compound & space group & system & method & remark & result \\
\hline
(001)-oriented polar orthorhombic Hf0.5Zr0.5O2 (space group Pca2_1) between short-circuited titanium-terminated TiN(111) electrodes & - & 8 cation planes thick, ordered alloy, rock-salt TiN strained to fit the film, single domain, polarization counted from cubic fluorite, with Al in place of all the outermost cations and 1/2 O removed for each outermost cation at its top interface, polarized away from the top interface & spin-polarized r2SCAN+rVV10 on geometries relaxed without spin & the same calculation in HSE06 missed its lab check; the film became distorted at an interface & E_C − E_F at the interface that the polarisation points away from 1.52 eV; Schottky barrier for electrons Φ_Bn (P toward the contact) 0.37 eV; Φ_p (P pointing away from the interface) 3.06 eV; hole Schottky barrier height with polarization pointing toward the interface 4.22 eV \\
4H-SiC (P63mc) with Cd on 1.56% of the C sites (7.6×10²⁰ cm⁻³) & - & periodic array of neutral dopants, site beside 4 Si (hexagonal), at the undoped r2SCAN lattice, site symmetry 3m, no spin-orbit coupling & LAK on r2SCAN geometries & not checked against measurements & ΔE_V on doping (host-core aligned) -0.100 eV; VBM spectral weight 87 %; Cd character of the VBM 0.4 %; VBM exchange splitting ΔE_ex (minority − majority) 0.019 eV; CBM energy of the doped crystal relative to the pristine CBM, after alignment at the host cores 0.034 eV; Bloch spectral weight of the CB edge 89 % \\
β-Si3N4 & - & Bi_Si center, charge -2, spin 1/2, about Cs symmetry, nucleus: N with 3 Si at 1.73 to 1.77 Å, 3.06 Å from the atom with the most spin, mean of 2 alike & r2SCAN on HSE06 geometries & - & ¹⁴N nuclear quadrupole coupling constant -2.24 MHz; local spin population from Voronoi analysis 0.037 electrons \\
(0001)-oriented wurtzite Al0.67Sc0.33N between shorted (111)-oriented platinum electrodes & - & 8 cation planes thick, ordered alloy with zigzag chains of the rarer cation, fcc Pt strained to fit the film, abrupt single-domain model, polarized from bottom to top, with one N vacancy in the layer of cation plane 6 from the bottom, one per 55 Å², neutral cell, planes counted from the interface that the polarization points away from & r2SCAN+rVV10 & not checked against measurements & out-of-plane polar cation–anion displacement δ_z in cation plane 7 0.58 Å; out-of-plane polar cation–anion displacement δ_z in cation plane 8 0.63 Å \\
bare NiSi (010) substrate (Pnma axes, b < a, c) & - & C atom (bonded to H and 2 C, and to Ni of the surface) of intact adsorbed Ru(EtCp)2, at a coverage of 0.44/nm² & PBEsol ΔSCF on r2SCAN+rVV10 geometries & not checked against measurements; the thin slab distorts; the surface is metastable, as it has a lower form; partly dissociated, with a bond stretched by over 18% & ΔE_B(C 1s) after adding the work function Φ of the adsorbate-free surface, relative to C bound to H, 2 C and Ru in gaseous (EtCp)2Ru (1.43, 1.43 and 2.18 Å from its non-H neighbors) -1.03 eV \\
rutile TiO2 codoped with 1 W_Ti and 2 N_O per 16 f.u. & - & most stable configuration found, relaxed to zero stress, Fmm2, undistorted rutile axes a ≤ b, single-domain at 0 K, fixed strain & r2SCAN+rVV10 with PBEsol's Born charges and ε∞ & this method missed its lab check; a very soft mode makes the permittivity uncertain along one axis; functionals disagree over twofold along one direction; the cell is polar, so this may be a frozen ferroelectric's response; undoped rutile TiO2 comes out much too soft & smallest principal component of the static permittivity tensor 197; intermediate principal static relative permittivity 295; static dielectric constant ε_s (largest principal component) 1540 \\
CdTe & - & H_i center, net magnetization 1 μB (q = 0), 0 μB (q = -1) & HSE06 & one charge is never the lowest (negative U); such energies were too low in their lab check & vertical optical ionization energy, electron to the conduction band, initial charge state -1 1.39 eV; vertical transition energy for radiative hole capture, initial charge state -1 0.12 eV \\
gas-phase dissociative ionization e⁻ + Ti(CH2Ph)Cl3 → TiCl3⁺ + CH2Ph + 2 e⁻ & - & - & ωB97M-V//ωB97X-D3(BJ) & not checked against measurements & thermodynamic threshold energy at 0 K 10.88 eV \\
amorphous Ga-Zn oxide (Ga:Zn = 2:1) & - & H atom (of a hydroxyl; nearest O at 0.966 and 2.51 Å; its O has Ga at 1.93 Å (which has 4 O), Ga at 2.15 Å (6 O)) at interstitial H (charge -1; as a hydroxyl; nearest metals Ga at 2.5 Å, Ga at 2.7 Å, Ga at 3.1 Å, Ga at 3.3 Å and Ga at 3.3 Å) & r2SCAN & such values missed their lab check, which had only other elements; a learned potential made the glass; metals trap two of the electrons; includes a lasting rearrangement of the glass & ²H NMR quadrupolar coupling parameter C_Q 0.303 MHz; asymmetry η_Q of the quadrupole coupling tensor 0.05 \\
(Ba, W) co-doped monoclinic HfO2 (P21/c) with 3.12% Ba and 3.12% W on the cation sites & - & cell and ions relaxed to zero stress, single Hf30BaWO64 SQS cell & PBEsol & not checked against measurements & smallest of the three pseudocubic lattice parameters 5.120 Å; intermediate edge length of the pseudocubic cell 5.198 Å; max(a_pc, b_pc, c_pc) 5.266 Å \\
amorphous In-Ga-Zn oxide (In:Ga:Zn = 1:1:4) & - & Ga atom (neighbours O at 1.85, 1.87 and 1.89 Å; nearest metal Zn at 2.87 Å; 1.76 Å from the defect) with the most spin in its sphere at an O vacancy with one H 2.5 Å away (charge 0; as H on metal; the missing O was bonded to 1 In, 1 Ga and 2 Zn; the metals nearest to the vacant site are Ga at 1.8 Å, Zn at 2.1 Å, In at 2.4 Å, Zn at 2.5 Å and Ga at 3.3 Å) & LAK on r2SCAN geometries & not checked against measurements; a learned potential made the glass; the isotropic part lacks core polarization; this form is never the stable one in HSE06 & isotropic hyperfine coupling a_iso of gallium-69 1797 MHz; principal value of A(⁶⁹Ga) with the smallest magnitude 1723 MHz; ⁶⁹Ga hyperfine tensor eigenvalue of second-largest magnitude 1724 MHz; principal value of A(⁶⁹Ga) with the largest magnitude 1945 MHz \\
amorphous indium-zinc oxide (1:2 In:Zn) & - & O atom (bonded to 5 Zn; to 4 Zn without the defect; 2.93 Å from the defect) at an O vacancy holding one H (charge +1; as H on metal; the missing O was bonded to 5 Zn; nearest metals Zn at 1.9 Å, Zn at 2.0 Å, Zn at 2.1 Å, Zn at 2.4 Å and Zn at 2.5 Å) & LAK on r2SCAN geometries & such values missed their lab check; a learned potential made the glass & C_Q(¹⁷O) 2.61 MHz \\
Si-N cleavage reaction in the SiN_x wet etch by aqueous HF (model cluster SiF3-N(SiH3)2) & - & associative attack at 1 molar etchant, with 4 more water molecules included explicitly & ωB97M-V/C-PCM//B3LYP-D4 & this method missed its lab check; in ωB97M-V/SMD it lies below a neighboring minimum, so is no barrier from that side & G(TS1) − G(separated reactants) for Si–F bond formation with H transfer at 25 °C 42.5 kJ mol⁻¹ \\
interstitial O atom in the vicinity of the a-HfO2/a-InGa3Zn2O8 interface & - & 5.9 Å into the amorphous InGa3Zn2O8 from interface 1, bonded to 1 Ga + 1 O + 1 Zn at charge 0, bonded to 3 Ga at charge -2, Fermi level at the VBM of amorphous InGa3Zn2O8, against O2 molecules & HISS & one site in one model; includes a wider rearrangement of the stack; not converged with the cell's size; its depth differs with its charge; not checked against measurements & E_f (q = -2) 5.79 eV \\
Rh & Fm-3m, #225 & Sc_Rh center & optB86b-vdW on r2SCAN geometries & not checked against measurements & dissolution energy of Sc, referenced to bulk Sc -2.17 eV \\
Ru(0001)/w-AlN(0001)/Ru(0001) junction in short circuit & - & 8 cation planes thick, hcp Ru strained to fit the film, abrupt single-domain model, with 1/3 N added for each outermost cation at its top interface, polarized toward the top interface & RPBE on r2SCAN+rVV10 geometries & not checked against measurements & out-of-plane electric field E_film (negative if opposed to the polarization P) -0.5 MV/cm \\